formula & case & method & remark & result \\
\hline
bare Mo(110) surface & GaCl3 adsorbed on a full inhibitor layer of butanethiol (bound by BuSH → C4H9S* + ½ H2; 5.9 per nm²), less one molecule per cell,, lateral cell area: 1.54 nm² & r2SCAN+rVV10 & not checked against measurements & adsorption energy for molecular (undissociated) adsorption, negative if favorable -0.38 eV \\
bare amorphous Al2O3 & reaction AlCl3* + pyridine(g) → AlCl3(py)* (py = pyridine) at a top Al atom (originally bonded to 3 O), 1.11 nm² cell & rev-vdW-DF2//r2SCAN+rVV10 & not checked against measurements; a state may be metastable; one patch of a glass that a learned potential made & reaction energy ΔE for taking up the ligand -1.14 eV \\
lone Mo adatom at a square-microfaceted A step on Rh(111) & - & transition-state theory on r2SCAN+rVV10 with PBEsol's prefactor & this method missed its lab check on barriers; the adatom is metastable, as it's lower once it enters or rearranges the surface; the slab's magnetism may be an artefact & intralayer hop rate per path on the terrace, 25 °C 140000 s⁻¹; intralayer hop rate per path on the terrace, 100 °C 4.3e+06 s⁻¹; intralayer hop rate per path on the terrace, 250 °C 2.2e+08 s⁻¹; intralayer hop rate per path on the terrace, 400 °C 1.9e+09 s⁻¹ \\
NEt3 adsorbed on bare W(110) & 0.88 intact molecules per nm² & rev-vdW-DF2 & the same calculation in r2SCAN+rVV10 missed its lab check & binding energy to the surface (negative if bound) -1.14 eV \\
amorphous SiO$_2$ surface bearing 4.1 OH groups per nm² & reaction [CH3O3S]* + HfCp(NMe2)3 → NMe2* + [CH3O3S]Hf(C5H5)(NMe2)2 (HfCp(NMe2)3 = (cyclopentadienyl)tris(dimethylamido)hafnium) at a full inhibitor layer of methanesulfonic acid (bound by MeSO3H + OH* → CH3SO3* + H2O; 3.4 per nm²), surface cell area 1.45 nm², p = 10 Pa & transition-state theory on r2SCAN+rVV10 & not checked against measurements; an unconfirmed saddle; one patch of a glass that a learned potential made; the slab has a lower form; with estimated vibrations & activation energy of the reaction from the adsorbed state, from the local Arrhenius slope at 250 °C 1.35 eV; log10(ν / s⁻¹) of the reaction out of the adsorbed state at 250 °C 10.2; log10 of the first-order rate constant for reaction of the adsorbed species, in s⁻¹, at 250 °C -2.8; log10 of the backward rate constant (s⁻¹) at 250 °C -6.1; log10 of the reaction probability at 250 °C -15.9 \\
AlN(10$\bar{1}$0) surface carrying 19.4 adsorbed hydrogen atoms per nm², with no adsorbates beforehand & removal of one surface atom as NH3(g), lateral cell area of 0.93 nm² & RPBE//r2SCAN+rVV10 & not checked against measurements; a rebuilt layer, which a real surface needn't reach; an upper bound & removal energy at the easiest site found, with any ligands taken from the surface 0.09 eV \\
freestanding ZrO$_2$ thin film with (111) surfaces and 5 cation layers derived from the cubic P$\bar{4}$3m structure & at +3% biaxial strain, bare, held to its symmetry & r2SCAN+rVV10 & this method missed its lab check; keeps its phase only while its symmetry is held & relative change in interlayer spacing from the bulk value for cation layers 1 and 2 (layer 1 at the positive face of the polarisation) -1.4 %; relative change in interlayer spacing from the bulk value for cation layers 2 and 3 (layer 1 at the positive face of the polarisation) 0.2 %; relative change in interlayer spacing from the bulk value for cation layers 3 and 4 (layer 1 at the positive face of the polarisation) 0.1 %; relative change in interlayer spacing from the bulk value for cation layers 4 and 5 (layer 1 at the positive face of the polarisation) -1.4 % \\
AlH2I adsorbed on Al-terminated RuAl(100) & - & detailed balance with unit sticking on rev-vdW-DF2 & this method missed its lab check on binding energies & common logarithm of the desorption rate coefficient k$_{des}$ in s⁻¹ at 200 °C -9.1; common logarithm of the desorption rate coefficient k$_{des}$ in s⁻¹ at 300 °C -4.4; common logarithm of the desorption rate coefficient k$_{des}$ in s⁻¹ at 400 °C -1.2 \\
H$_3$PO$_4$-aided breaking of the Si-Si bond by H2O under aqueous conditions in silicon modeled as the cluster SiH(SiH$_3$)(OH)-SiH$_3$ & with 3 extra explicit water molecules and 1 M etchant, via a direct route with no adduct, other than the lowest route identified & ωB97M-V/SMD//B3LYP-D4 & this method missed its lab check & maximum Gibbs energy rise from the reactants or any minimum to a later transition state at 25 °C 110.3 kJ/mol \\
Pt_4 cluster on Ru(0001) with a 1/4 ML (2×2) O overlayer in hcp hollow sites & unreacted with the surface & DFT (PBEsol) & the same calculation in r2SCAN+rVV10 missed its lab check; a larger cell may hold a lower, longer shape; rests on an intact structure that is metastable against reacting with the surface & energy of the heaped or upright form less the flat-lying form 0.44 eV \\
otherwise H-covered 4H-SiC(000-1) & reaction C2H2(g) → C2H2* (addition to dangling bonds; one C atom bonds to each site) at two neighbouring top atoms (bare C and bare C), 0.98 nm² cell & r2SCAN+rVV10 & - & C–C interatomic distance in the product geometry, shorter of the two new bonds 1.52 Å; maximum length of the two newly formed C-C bonds in the product state 1.53 Å \\
second transition state in the aqueous oxidation of the Si-Si bond of Si(OH)-Si at a corner of a ten-atom cage cut from silicon and capped with H, as on a (111) face (a cluster model of silicon) by peracetic acid & 3 further explicit waters, etchant at 1 mol/L, multistep oxidation; at this point: Si-O forms, Si-Si breaks and O-O breaks & ωB97M-V/SMD//B3LYP-D4 & - & Si(central)–Si(leaving) Wiberg index 0.77; charge of the central Si in Knizia's intrinsic atomic orbital scheme 0.80 e; IAO charge on the leaving Si 0.17 e \\